Computed values

compound  space group  system  method  net p spin on the atom (in its PAW sphere) [electrons]
quartz (silica)  P3₂21  Sn–N complex (Sn_Si–N_O), charge 0, spin 1/2, about C1 symmetry, nucleus: N with 1 Si at 1.71 Å and 1 Sn at 1.99 Å, part of the defect and with the most spin  HSE06  0.564